formula, symmetry, system, expt., theory, remark, result
Ti3Ni2, P4/mmm, "(110) slab, 8.4 Å slab", -, AM05, doubtful: it includes the strain energy of another functional's geometry, surface energy 2.00 J m-2
Y3Sc2InN6, C2/m, "(100) slab, 5.0 Å slab", -, r2SCAN meta-GGA, -, surface energy 2.94 J m-2
Sr2Ag2Ge, -, "film, in (010) orientation,, ~12 Å thick, indexed on the ordered crystal's axes, outermost Ag replaced by Zn", -, DFT (PBEsol), -, mean nearest-neighbour distance 2.871 Å; height difference Δz between the highest and lowest atoms 10.62 Å; nearest-neighbour separation between a substitutional atom and the host film 2.572 Å
CsInBr3, R-3, "Ge substituting for In (site 1 of 2), 1 in 6", -, DFT-LDA, doubtful: it includes the strain energy of another functional's geometry, substitution energy 0.66 eV
Sc6GaN7, I4/mmm, "C on the N site (C_{N}) (site 1 of 4), 14.3% C doping", -, DSH, -, calculated energy separation between the highest filled and lowest empty states 0.000 eV
HfPd2In, P4/mmm, "neutral Hf-on-In antisite defect (Hf_{In}), simulation box of 32 atoms", -, r2SCAN+rVV10, -, electronic density of states near the Fermi level (within about 0.4 eV) 0.457 states/eV per atom
PtTe2, P-3m1, "Nb on the Pt site (Nb_{Pt}), 11.1% Nb doping", -, r2SCAN+SOC, -, electronic density of states near the Fermi level (within about 0.4 eV) 0.393 states/eV per atom
LiFeCl4, I-4, "(100) slab, 5.6 Å slab", -, r2SCAN meta-GGA, -, mean nearest-neighbour distance 2.211 Å; z_max − z_min of the slab's atomic positions 6.710 Å; separation of the closest pair of atoms 2.131 Å
HfNb4N5, I4/m, "(100) slab, 7.0 Å slab", -, r2SCAN meta-GGA, -, surface energy 1.96 J m-2
PuRu, Pm-3m, "(110) slab, 4.7 Å slab", -, mBEEF, doubtful, electron work function 3.32 eV
ordered Cs0.75Rb0.25BaAs0.5Sb0.5, I4mm, -, -, HSE06 hybrid DFT, -, volume 49.3 A^3/atom
KCrS2, P-3m1, "(10-10) slab, 12.4 Å slab", -, DFT-LDA, -, net magnetization 0.75 Bohr magnetons per atom
InGa6N7, R3, -, -, WC, -, calculated largest Eg near the Fermi energy 1.329 eV; calculated energy separation between the highest filled and lowest empty states 1.329 eV
MgCd3Zn2S6, P31m, -, -, r2SCAN meta-GGA, -, reciprocal of the direction-averaged inverse hole effective mass 0.528 m0
ordered Ga0.25Al0.75As0.75Sb0.25, P3m1, "(11-20) slab, 4.1 Å slab", -, MS-PBEl, doubtful: it includes the strain energy of another functional's geometry, surface energy 0.48 J m-2
Hf4Co7Ge6, Im-3m, "W on the Hf site (W_{Hf}), substitution level 1/8", -, r2SCAN meta-GGA, "doubtful: the cells may be in different spin or electronic states, so their differences needn't come from the stated change", unit-cell parameter a 7.769 Å; average nearest-neighbor distance at the 12-coordinate dopant site 2.737 Å; change in average atomic volume -0.412 %
ordered CaCu2Si0.5Ge0.5, P-3m1, "(10-10) slab, 10.6 Å slab", -, PET-OMAD-S (machine-learned potential), -, surface energy 1.33 J m-2
InVO4-V, -, "Mn on the In site (Mn_{In}), substitution level 1/4", -, DFT (PBEsol), -, total magnetic moment per cell 4 Bohr magnetons; largest atomic spin magnetic moment 3.130 Bohr magnetons
Y6C2N, C2/m, "(010) surface, 5.3 Å film", -, r2SCAN+SOC, -, electron work function 2.95 eV
CdAs2, I4122, "Ir substituting for Cd, 1 in 8", "undoped CdAs2 (I4122): band gap 1.0 eV (approximate value, crystalline)", HSE06 hybrid DFT, -, calculated largest Eg near the Fermi energy 0.457 eV; calculated energy separation between the highest filled and lowest empty states 0.000 eV
ordered Ga0.4Al0.6, R-3m, "(10-11) slab, 5.0 Å slab", -, vdW-DF-C09, -, calculated band gap 0.00 eV
Sr3PtSn3, P-1, "neutral Sr vacancy (15-fold site), 28-atom cell", -, HSE06 hybrid DFT, -, electronic density of states near the Fermi level (within about 0.4 eV) 0.374 states/eV per atom
MgZr3N, Pmmm, "neutral O interstitial (O_{i}), simulation box of 30 atoms", -, r2SCAN meta-GGA, -, largest atomic shift in the host crystal 0.065 Å
Pt4S3Se5, -, "N substituting for Se (site 4 of 5) in a sheet, 6.67% N", -, GAM, doubtful, electron work function 5.15 eV
Ba2BiTaO6, R-3, "W on the Ta site (W_{Ta}), substitution level 1/4", -, r2SCAN-L, doubtful: it includes the strain energy of another functional's geometry, substitution energy 3.58 eV
TaNb4VN6, R3, "neutral Nb vacancy (site 2 of 2), 48-atom cell", -, r2SCAN+SOC, -, electronic density of states near the Fermi level (within about 0.4 eV) 0.275 states/eV per atom
ScTiNi2, P4/mmm, -, -, DFT-LDA, -, calculated band gap 0.00 eV
Cu2ZnGa2Se4S, Cm, -, -, DFT-LDA, -, formation enthalpy -0.53 eV per atom
spinel ZnGa2O4, Fd-3m, "Co on the Zn site (Co_{Zn}), substitution level 1/4", -, r2SCAN+rVV10, -, substitution energy 1.21 eV
Cs2GeBr6, Fm-3m, "(110) slab, 7.5 Å slab", -, HSE03, doubtful: it includes the strain energy of another functional's geometry, surface energy 0.08 J m-2
V2Pd3, Cmcm, -, -, MEAM (force field), -, K0 215 GPa
Ti2Pt3, Cmcm, "(010) slab, 4.7 Å slab", -, r2SCAN meta-GGA, -, calculated band gap 0.00 eV